MACE-MPA-0 (machine-learned potential) predicts that KAsSe3 (Immm) (remark: doubtful: it relaxed to a cell whose proportions differ from the given one's by over 8%) has a cell volume per atom of 32.7 Å³/atom.
HSE06@PBE gives Hf1 Lu1 N1 O2 (Imma) (at 2.5 gigapascals) a calculated minimum direct band gap of 1.876 eV.
rSCAN gives a sheet of Ge2SSe3 a calculated minimum direct band gap of 0.414 eV.
HSE06 gives F6 Mg1 Sr1 Zn1 (P312) (under biaxial strain of -0.5% in the (0001) plane) a cell volume per atom of 14.1 Å³/atom.
AM05 predicts that Ge2 La1 Ni2 Ti1 (P-3m1) has a density of states within about 0.2 eV of the Fermi energy of 0.643 states/eV per atom.
HSE06 gives N3 W2 Zr2 (C2/m) (uniaxially strained by +1.6% along [100]) a density of states within about 0.2 eV of the Fermi energy of 0.194 states/eV per atom, a strain energy of 3.123 meV atom⁻¹ and a stress along the uniaxial loading direction (positive for tension) of 5.319 GPa.
PBEsol gives Cs2SnCl2At2 (I4/mmm) (at 0.5 GPa) a calculated minimum direct band gap of 1.239 eV.
SevenNet-0 (machine-learned potential) predicts that Fe6 Ni2 Pd1 Pt3 (P4/mmm) has a cell volume per atom of 12.9 Å³/atom.
r2SCAN gives MnIr3 (I4/mmm) (spins up-up-down) (remark: doubtful) an energy relative to the ferromagnetically initialized state of -93.77 meV per Mn atom.
SCAN+rVV10 gives Ba3CaAg4Se2Te2F4 (I4mm) (+1.6% biaxial strain in the (001) plane) a cell volume per atom of 22.4 Å³/atom.
HSE06 predicts that Co4 Cu3 (I4/mmm) (uniaxially strained by -1% along [100]) (remark: doubtful: the cells may be in different spin or electronic states, so their differences needn't come from the stated change) has a total magnetic moment per atom of 1.07 μ_B/atom.
HSE06 gives Co2 La2 Si1 (R-3m) a calculated band gap of 0.00 eV.